transition-state theory on HSE06-D3(BJ)//r2SCAN+rVV10 gives the reaction O-H* + Ru(C6H6)(chd) → O-Ru(chd)(C6H6·H)* (Ru(C6H6)(chd) = (benzene)(1,3-cyclohexadiene)ruthenium) on amorphous Al$_{2}$O$_{3}$ with 7.2×10¹⁴ OH/cm² (cell footprint 1.11 nm², gas pressure set to 10 Pa) (remark: r2SCAN+rVV10 missed its lab check on sticking probabilities; a lower path may exist; includes a surface proton's move; one patch of a glass that a learned potential made; the slab has a lower form; with estimated vibrations) a lg(k/s⁻¹) for the reaction starting from the adsorbed state, 250 °C of -9.8. r2SCAN ΔSCF gives an In atom (with a share of the trapped electrons; neighbours O at 2.04, 2.17, 2.28 and 2.33 Å; nearest metal In at 2.77 Å; 4.16 Å from the defect) at interstitial H (charge -1; as a hydroxyl; nearest metals Ga at 2.5 Å, Zn at 2.7 Å, In at 2.8 Å, Ga at 3.4 Å and Zn at 3.6 Å) in amorphous oxide with a metal composition of In:Ga:Zn = 1:1:4 (remark: not checked against measurements; a learned potential made the glass; metals trap two of the electrons, and in HSE06 such forms are almost never as stable as charge +1; includes a lasting rearrangement of the glass; without the cell's charged background, about 0.2 eV higher per unit of positive charge) an In 3d core-level binding energy shift relative to the In average in the defect-free film of -0.67 eV. a collision-limit estimate on r2SCAN-D4//PBE0-D3(BJ) predicts that the gas-phase reaction Mo(CO)5(N2) → Mo(CO)4(N2) + CO (remark: not checked against measurements) has a log10 of the upper limit to the high-pressure-limit rate constant (s⁻¹) at 200 °C of 0.3, a log10 of the upper limit to the high-pressure-limit rate constant (s⁻¹) at 300 °C of 3.4 and a log10 of the upper limit to the high-pressure-limit rate constant (s⁻¹) at 400 °C of 5.7. r2SCAN-D4//ωB97X-D3(BJ) predicts that the gas-phase dissociative electron attachment e⁻ + TaF4(OH) → TaF4 + OH⁻ (remark: not checked against measurements) has a reaction threshold energy from thermochemistry at 0 K of 3.38 eV. r2SCAN predicts that an O atom (bonded to 2 In and 2 Zn; 2.90 Å from the defect) at an O vacancy (charge 0; the missing O was bonded to 1 In, 1 Ga and 2 Zn; nearest metals Zn at 1.6 Å, Zn at 1.7 Å, In at 2.1 Å, Ga at 2.9 Å and Ga at 3.7 Å) in amorphous oxide with a metal composition of In:Ga:Zn = 1:1:2 (remark: such values missed their lab check; a learned potential made the glass; includes a lasting rearrangement of the glass) has a ¹⁷O quadrupolar coupling constant C_Q of 2.58 MHz and a quadrupole asymmetry parameter η of 0.71. r2SCAN+rVV10 predicts that Hf(NEtMe)4 adsorbed on fluorinated monoclinic HfO2(-111), with 18.3 F per nm² (coverage 0.76 per nm², intact) (remark: not checked against measurements; the surface is metastable, as it has a lower form; a bond of the surface opens) has an adsorption energy (negative if bound) of -1.62 eV. ωB97X-D3(BJ) gives gaseous Ag(CO)⁻ (singlet, in loosely held pieces, anion of: carbonylsilver) a zero-point energy E$_{ZP}$ of 0.145 eV. r2SCAN gives magnesium- and germanium-codoped wurtzite GaN, with 8.33% and 8.33% of cation sites occupied, respectively (zero pressure, one Ga$_{40}$Mg$_{4}$Ge$_{4}$N$_{48}$ SQS, single-domain state) (remark: the same calculation in r2SCAN+rVV10 missed its lab check) a piezoelectric charge coefficient (d33) of 2.7 pm/V, a piezoelectric charge coefficient (d31) of -1.4 pm/V, a piezoelectric charge coefficient (d15) of -3.1 pm/V and an effective piezoelectric coefficient d33,f of a clamped film along c of 2.03 pm/V. LAK on r2SCAN geometries gives an O atom (bonded to 1 In, 2 Ga and 1 Zn; 3.20 Å from the defect) at an O vacancy (charge +2; the missing O was bonded to 1 In, 1 Ga and 1 Zn; nearest metals Ga at 2.3 Å, In at 2.5 Å, Zn at 2.7 Å, Ga at 2.7 Å and Ga at 3.2 Å) in InGaZnO$_{4}$ in the amorphous phase (remark: such values missed their lab check; a learned potential made the glass) a ¹⁷O quadrupolar coupling constant C_Q of 1.13 MHz. ωB97X-D3(BJ) gives gaseous AlH2Me (name: dihydrido(methyl)aluminium) a Hirshfeld atomic charge of Al of 0.52 e, a partial charge (Hirshfeld) per terminal H on the central Al of -0.17 e and a total Hirshfeld charge of the methyl group of -0.18 e. r2SCAN+rVV10 predicts that tetragonal-phase (P4mm) BaTiO$_{3}$(001) with IrO$_{2}$-terminated SrIrO$_{3}$(001) top and bottom contacts shorted together (17 cation planes thick, ending in BaO, cubic perovskite SrIrO3 strained to fit the film, abrupt single-domain model, planes counted from the interface that the polarization points away from) (remark: not checked against measurements) has a PDOS of cation plane 1 at the Fermi level of 0.024 per eV per cation, a PDOS of cation plane 2 at the Fermi level of 0.014 per eV per cation, a PDOS of cation plane 3 at the Fermi level of 0.0012 per eV per cation, a PDOS of cation plane 4 at the Fermi level of 0.00028 per eV per cation, a PDOS of cation plane 5 at the Fermi level of 1e-05 per eV per cation and a PDOS of cation plane 6 at the Fermi level of 1e-05 per eV per cation. harmonic transition-state theory on optB88-vdW//rev-vdW-DF2 predicts that the ring-opening step cyclo[C(CH)CH(O)CHCCCH]* -> CHCCHCCCHCHO* on the Ru(10$\bar{1}$1) surface (remark: the same calculation in rev-vdW-DF2 missed its lab check on barriers) has a base-10 logarithm of the forward reaction rate constant in s⁻¹ at 200 °C of 3.4, a base-10 logarithm of the forward reaction rate constant in s⁻¹ at 300 °C of 5.2, a base-10 logarithm of the forward reaction rate constant in s⁻¹ at 400 °C of 6.5 and a 300 °C reverse rate constant, log10(k/s⁻¹) of -1.5.